Calculated properties

Mg2HfGe3O10 [Cm] / MACE-MPA-0 (machine-learned potential) / bulk modulus: 146 GPa